Computed values

compound, case, theory, remark, "ΔE_seg (bulk Al substitutional reference, negative = exothermic segregation) [eV]"
Ti-doped Al Σ5 (210)[001] symmetric tilt grain boundary (fcc), "solute at the most compressed Al site of the GB, 1 atom per 0.89 nm²", DFT (r2SCAN), this method missed its lab check; may depend on the cell's size, -0.07